First-principles data

## YSc2N3 [C2/m, No. 12]
GLLB-SC results
m_h* (harmonic average over directions): 0.439 m₀

## Mg4GeSnO8 [P2/m, No. 10], using the Mg4HfSnO8 cell parameters
DFT-PBEsol results
m_h* (harmonic average over directions): 1.783 m₀

## SnGeBi4Te8, nanosheet
DFT-PBEsol results
remark: doubtful: the gap is so narrow that the bands may be inverted
m_h* (harmonic average over directions): 0.332 m₀

## ScGe2NbO8 [I-4, No. 82], +1% [001] uniaxial strain
DFT-PBE results
remark: doubtful
m_h* (harmonic average over directions): 1.506 m₀

## ZnCd2WN4 [Pc], +0.75% biaxial strain in the (001) plane
GLLB-SC results
m_h* (harmonic average over directions): 1.472 m₀

## InGaS2 [I222]
DFT-PBE results
remark: doubtful: the gap is so narrow that the bands may be inverted
m_h* (harmonic average over directions): 0.522 m₀

## InGa2N3 [Cm, No. 8]
DFT-PBEsol results
m_h* (harmonic average over directions): 0.279 m₀

## Ga2S2Te [I41md]
TPSS results
remark: doubtful
m_h* (harmonic average over directions): 1.772 m₀

## Y2GeSiO7 [C2/m, No. 12]
DFT-PBEsol results
remark: doubtful
m_h* (harmonic average over directions): 2.774 m₀

## KNaSeO4 [P-3m1, No. 164]
optB88-vdW results
remark: doubtful
m_h* (harmonic average over directions): 4.308 m₀

## Mg3Be3Zn2S8 [C2/m, No. 12]
DFT-PBE results
m_h* (harmonic average over directions): 0.801 m₀

## Pb2SrZr3O9 [P4/mmm, No. 123]
LAK results
remark: doubtful
m_h* (harmonic average over directions): 1.614 m₀

## rhombohedral Ba2BiTaO6, -1% [1-100] uniaxial strain
DFT-PBE results
remark: doubtful: the cells may differ in a second way, such as a distortion that only some of them made, so their differences needn't come from the stated change
m_h* (harmonic average over directions): 0.432 m₀
energy difference ΔE with respect to the unstrained lattice: -0.579 meV per atom
applied uniaxial stress (σ > 0 for tension): -0.061 GPa

## Li2NbBiO6 [R3, No. 146], +2% [0001] uniaxial strain
LAK results
m_h* (harmonic average over directions): 1.898 m₀

## LaY5O9 [Cm, No. 8], (001) in-plane biaxial strain of -0.8%
DFT (LDA) results
remark: doubtful
m_h* (harmonic average over directions): 3.203 m₀

## Y4InN5 [Immm, No. 71]
DFT (LDA) results
m_h* (harmonic average over directions): 0.487 m₀